crystal & symmetry & system & method & remark & result \\
\hline
F-Ge(100) surface (2×1, 1 F on each dimer atom) & - & etch step (*Ge)2(*GeF)GeF + MeOH(g) → (*Ge)2(*GeF)Ge(OCH3) + HF(g) (MeOH replacing F), 1.28 nm² supercell & HSE06-D3(BJ)//r²SCAN+rVV10 & its k-points omit Γ, so the gap may be too wide & calculated E$_{g}$ of the thin slab before reaction, surface states included 1.75 eV; vacuum-referenced highest occupied eigenvalue of the slab prior to the step -7.59 eV; E$_{LUMO}$ (slab, before reaction, vs. vacuum) -5.84 eV; calculated energy gap E$_{g}$ of the thin slab with its surface states at the transition state 1.73 eV; calculated E$_{g}$ (thin slab with surface states, after the step, any gaseous product desorbed) 1.75 eV; highest occupied energy level of the slab relative to vacuum after the reaction step and removal of any gaseous product -7.07 eV \\
organosilicate glass (SiCOH) with one methyl group to three Si (modelled as Si30C10O55H30) & - & reaction Si-CH3 + HBr → Si-Br + CH4 of one molecule with one Si-CH3 bond, at one 1.83 Å bond picked as typical, with the attacked Si bonded to 3 O and 1 C, and the leaving C to 3 H and 1 Si at angles of 110°, 110° and 112° to the bond & r²SCAN+rVV10 & not checked against measurements; the glass is a bond-switching model & relative energy ΔE of the reactant complex (free gas + empty glass = 0) 0.06 eV \\
gas-phase oxidative addition of SiHCl$_{3}$ to RhCl(CO) to form RhH(SiCl$_{3}$)Cl(CO) & - & - & ωB97M-V//ωB97X-D3(BJ) & this method missed its lab check on activation energies & relative enthalpy of the triplet transition state for step 2 of 2 at 298 K (separated reactants = 0) 68.4 kJ/mol \\
second transition state in the aqueous cleavage of the Si-Si bond of SiF3-SiH2CH3 (a cluster model of carbon-doped silicon) by OH⁻ & - & 3 further explicit waters, etchant at 1 mol/L, associative path; at this point: Si-Si breaks & B3LYP-D4/C-PCM & - & d(Si–Si) for the bond to the leaving group 3.422 Å; magnitude of the imaginary wavenumber 106 1/cm \\
perovskite BaTiO$_{3}$ with 1 Zn_Ti and 2 Ta_Ti substitutions in 8 formula units & - & lowest-energy arrangement identified, zero stress, space group Cm (No. 8) & DFT (LDA) & not checked against measurements & calculated band gap 1.57 eV \\
wurtzite GaN & P63mc & Ca on Ga's site, charge 0, spin 1/2, about Cs symmetry, nucleus: Ga with 4 N at 1.93 to 1.95 Å, 4.67 Å from the atom with the most spin, mean of 2 alike & r²SCAN on HSE06 geometries & - & ⁶⁹Ga quadrupolar coupling constant C$_{Q}$ -4.83 MHz; Voronoi spin population of the atom 0.003 electrons \\
the reaction Rh(cod)(Cp)* → Rh(cyclo[CCH2CH2CHCHCH2CH2CH])(Cp)* + H* on Rh(211) precovered with 7.9 NH per nm² & - & 1.78 nm² cell, cod: 1,5-cyclooctadiene & harmonic transition-state theory on RPBE//rev-vdW-DF2 & may be too fast, as any rise to the separated fragments isn't counted; the reactant is unbound in this method, so this means little & log10 of the forward rate coefficient in s⁻¹ at 200 °C -6.4; log10 of the forward rate coefficient in s⁻¹ at 300 °C -3.1; log10 of the forward rate coefficient in s⁻¹ at 400 °C -0.8 \\
monoclinic zirconium oxide & - & cadmium at the zirconium position, charge -1, spin 1/2, about C1 symmetry, nucleus: O with 3 Zr at 2.14 to 2.24 Å and 1 Cd at 2.34 Å, 2.68 Å from the atom with the most spin & PBEsol on HSE06 geometries & this charge is never the stable one & isotropic ¹⁷O hyperfine constant A$_{iso}$ -2.73 MHz; ¹⁷O anisotropic HFCC A$_{aniso}$ (A∥ = A$_{iso}$ + 2A_aniso) -6.15 MHz; ¹⁷O C$_{Q}$ -1.06 MHz; Voronoi spin population of the atom 0.038 electrons \\
non-crystalline In-Zn oxide of metal composition In:Zn = 1:1 & - & O atom (bonded to 3 In and 1 Zn; 2.70 Å from the defect) at an O vacancy holding two H (charge 0; as two H on metals; the missing O was bonded to 3 In and 1 Zn; nearest metals Zn at 1.9 Å, In at 2.1 Å, In at 2.2 Å, In at 2.8 Å and In at 3.0 Å) & DFT-r2SCAN & not checked against measurements; a learned potential made the glass; with the core hole its sign may differ & O 1s binding energy shift in the initial-state approximation, relative to the O mean in the pristine film 0.36 eV; O 1s binding energy shift in the initial-state approximation, relative to the same atom without the defect 0.03 eV \\
rutile titania & P4$_{2}$/mnm & molybdenum at the titanium position, charge 0, spin 1, about C2h symmetry, nucleus: Mo with 6 O at 1.97 to 2.05 Å, part of the defect and with the most spin & DFT-HSE06 & transition-metal guests' couplings missed their lab check; the orbital term is left out, and may be large & principal value of A(⁹⁵Mo) smallest in magnitude 46.8 MHz; ⁹⁵Mo hyperfine A-tensor eigenvalue with the middle absolute value 93.4 MHz; largest-magnitude principal value of the ⁹⁵Mo hyperfine tensor 95.1 MHz; core contribution to the Fermi contact term of ⁹⁵Mo 16.9 MHz \\
Si$_{3}$H$_{8}$ on nickel-terminated δ-Ni$_{2}$Si(100) (axes b < a < c) with a pre-existing PF$_{3}$ coverage of 2.9 per nm² & - & 1.05 nm² surface supercell & optB88-vdW//rev-vdW-DF2 & the same calculation in rev-vdW-DF2 missed its lab check on clean surfaces; the layer rearranges into a higher form than its reference, and a lower one may exist; an adsorbate has partly split; it may split as it lands & surface binding energy of the adsorbate, E$_{b}$ (negative if bound) -2.90 eV; ΔΔE_ads vs. clean surface (positive = weaker binding) 0.32 eV \\
alpha-bismuth(III) telluride & - & cadmium at the bismuth position, best-case growth conditions for incorporation, μ_Cd = -1.03 eV and μ_Bi = -0.67 eV with the elemental standard states as zero & r²SCAN+rVV10 with HSE06 band edges + a hydrogenic model with r²SCAN's band mass & not checked against measurements & defect formation energy of the 0 charge state for E$_{F}$ at the valence band edge 0.69 eV \\
amorphous multicomponent oxide with In, Ga and Zn cations in a mole ratio of 3:2:1 & - & O atom (bonded to 2 In and 2 Zn; 3.60 Å from the defect) at interstitial H (charge -1; as a hydroxyl; nearest metals Ga at 2.5 Å, In at 2.6 Å, Zn at 2.6 Å, Zn at 3.0 Å and In at 3.1 Å) & LAK on r²SCAN geometries & such values missed their lab check; a learned potential made the glass; it may ionize in a larger cell; metals trap two of the electrons, and in HSE06 such forms are almost never as stable as charge +1; includes a lasting rearrangement of the glass & ¹⁷O QCC (C_Q) -2.46 MHz \\
zinc-blende GaAs & F-43m & Ta on Ga's site, charge 0, spin 1, about Td symmetry, nucleus: Ta with 4 As at 2.52 Å, part of the defect and with the most spin & DD-PBE0 on HSE06 geometries & transition-metal guests' couplings missed their lab check; much of the isotropic part may be the PAW potential's error; the PAW potential made test molecules' isotropic parts too large; the orbital term is left out, and may be large; the isotropic part lacks core polarization & isotropic hyperfine coupling constant of ¹⁸¹Ta -160 MHz \\
bare p(2×2)-reconstructed Si(100) with tilted dimers & - & reaction Sn(NMe2)4 → Sn(NMe2)3* + NMe2* (dissociative adsorption), 1.18 nm² surface cell & HSE06-D3(BJ)//r²SCAN+rVV10 & not checked against measurements & energy of adsorption of the unreacted species (exothermic taken as negative) -2.01 eV; ΔE$_{rxn}$ (separated reactants → product) -5.36 eV; ΔE$_{r}$ (separated reactants → product) at the best site found -5.69 eV \\
V_O in a-In-Zn-O (In:Zn = 5:1) & - & averaged over 8 sites having 4 In about the O site, Fermi energy at the conduction band edge, with respect to ½O$_{2}$ & DFT-HSE06 & a learned potential made the glass; not checked against measurements & defect formation energy E^f[X^q] for q = +2 1.55 eV \\